Zn<sub>4</sub>Pd<sub>2</sub>La<sub>3</sub> in C2/m by DFT-r2SCAN -> first-neighbor distance r(Zn–Zn) 2.57 Å, NN Pd–Zn separation 2.61 Å, NN La–Pd separation 3.17 Å
Pd3AgS in Pma2 by DFT-r2SCAN -> NN Pd–S separation 2.26 Å, NN Pd–Ag separation 2.80 Å
ScKFr<sub>2</sub>Cl<sub>6</sub> in Fm-3m by r2SCAN+rVV10 -> NN Sc–Cl separation 2.48 Å, NN K–Cl separation 2.95 Å, NN Fr–Cl separation 3.84 Å
Ca2Rh3PtSn4 in P-4m2 by DFT-r2SCAN -> NN Rh–Sn separation 2.59 Å, NN Pt–Sn separation 2.65 Å, NN Ca–Sn separation 3.36 Å
PuNiRbBr<sub>6</sub> in P-31c by r2SCAN+U -> NN Ni–Br separation 2.60 Å, NN Pu–Br separation 2.89 Å, NN Rb–Br separation 3.44 Å
RhMg<sub>2</sub>LaSr in P4/mmm by DFT-r2SCAN -> NN La–Rh separation 2.62 Å, NN Mg–Rh separation 2.68 Å, NN Sr–Mg separation 3.74 Å
Ti3Zn4Ga2 in C2/m by DFT-r2SCAN -> first-neighbor distance r(Zn–Zn) 2.40 Å, NN Zn–Ga separation 2.44 Å, NN Ti–Zn separation 2.82 Å
La6YAg5 in Cmmm by DFT-r2SCAN -> NN La–Ag separation 3.18 Å, NN La–Y separation 3.44 Å
C<sub>15</sub>H<sub>12</sub>N<sub>2</sub>O<sub>2</sub>S in P2<sub>1</sub> by r2SCAN+rVV10 -> NN H–N separation 1.02 Å, NN C–H separation 1.08 Å, NN C–O separation 1.22 Å, NN C–N separation 1.34 Å, first-neighbor distance r(C–C) 1.38 Å, NN C–S separation 1.68 Å
Pb<sub>4</sub>NaCs<sub>3</sub> in Cmcm by DFT-r2SCAN -> first-neighbor distance r(Pb–Pb) 3.05 Å, NN Na–Pb separation 3.26 Å, NN Cs–Pb separation 3.86 Å
CoTe<sub>2</sub>O<sub>5</sub> in Pnma by r2SCAN+U -> NN Te–O separation 1.87 Å, NN Co–O separation 2.04 Å
C<sub>13</sub>H<sub>8</sub>Cl<sub>2</sub>N<sub>6</sub>O<sub>2</sub> in P-1 by r2SCAN+rVV10 -> NN C–Cl separation 1.73 Å
NiZnRbCl<sub>6</sub> in C2 by r2SCAN+U+rVV10 -> NN Ni–Cl separation 2.25 Å, NN Zn–Cl separation 2.34 Å, NN Rb–Cl separation 3.21 Å
Tl2InSbCl6 in R3 by r2SCAN+rVV10 -> NN Sb–Cl separation 2.49 Å, NN In–Cl separation 2.88 Å, NN Tl–Cl separation 3.18 Å
YMn3Ge2 in C2/m by DFT-r2SCAN -> first-neighbor distance r(Ge–Ge) 2.48 Å, NN Mn–Ge separation 2.48 Å, first-neighbor distance r(Mn–Mn) 2.56 Å, NN Y–Ge separation 2.95 Å
Bi<sub>2</sub>Po<sub>2</sub>Se in R-3m by r2SCAN+rVV10 -> NN Bi–Se separation 3.10 Å, NN Bi–Po separation 3.12 Å
GaFr<sub>3</sub>F<sub>6</sub> in Fm-3m by DFT-r2SCAN -> NN Ga–F separation 1.90 Å, NN Fr–F separation 2.88 Å
C<sub>26</sub>H<sub>30</sub>Co<sub>2</sub>N<sub>16</sub>O<sub>6</sub> in P-1 by r2SCAN+rVV10 -> NN C–H separation 1.08 Å, first-neighbor distance r(N–N) 1.15 Å, NN C–O separation 1.23 Å, NN C–N separation 1.34 Å, first-neighbor distance r(C–C) 1.37 Å, NN Co–O separation 2.04 Å
InHoSrCl<sub>6</sub> in P-31c by r2SCAN+rVV10 -> NN Ho–Cl separation 2.63 Å, NN Sr–Cl separation 2.88 Å, NN In–Cl separation 3.15 Å
MgBa<sub>6</sub>Si<sub>2</sub> in Immm by DFT-r2SCAN -> first-neighbor distance r(Si–Si) 2.46 Å, NN Ba–Si separation 3.35 Å, NN Ba–Mg separation 3.69 Å
ScMgPd in P-62m by DFT-r2SCAN -> NN Mg–Pd separation 2.65 Å, NN Sc–Pd separation 2.90 Å
Fe<sub>2</sub>MnP in I-4 by DFT-r2SCAN -> NN Fe–P separation 2.29 Å, NN Mn–P separation 2.30 Å
NbTh<sub>3</sub>N<sub>6</sub> in Cmc2<sub>1</sub> by DFT-r2SCAN -> NN Nb–N separation 1.92 Å, NN Th–N separation 2.34 Å
FeMo<sub>4</sub>V<sub>5</sub> in P4/mmm by DFT-r2SCAN -> NN V–Fe separation 2.59 Å, NN V–Mo separation 2.62 Å